PbCdSnTeSe2 in Cm by LDA (VWN) => calculated band gap 0.00 eV
lithium cobalt oxide in P4/mmm, (110) surface plane, d_slab = 4.2 Å by PBE+U => calculated band gap 0.00 eV